Computed values

We ran r²SCAN+rVV10 on the reaction O-[C3H9Si]* + HfCp2Cl2 → O-Hf(C5H5)2Cl* + [C3H9Si]Cl (HfCp2Cl2 = dichlorobis(cyclopentadienyl)hafnium) at a full inhibitor layer of (dimethylamino)trimethylsilane (bound by SiMe3(NMe2) + H* → SiC3H9* + C2H7N; 2.8 per nm²) on amorphous SiO2 with 4.1 OH per nm² (1.45 nm² cell) (remark: one patch of a glass that a learned potential made; the slab has a lower form) and found that its Bader charge of the reacting O atom at the transition state is -1.57 e, its Bader charge of the reacting Si atom at the transition state is 2.82 e, its Bader charge of the reacting Hf atom at the transition state is 2.29 e and its Bader charge of the reacting Cl atom at the transition state is -0.69 e.